BaAuSnGe₂ (I4mm, no. 107), Au-197 Mossbauer data by r2SCAN meta-GGA -> QS(Au) -0.05 mm/s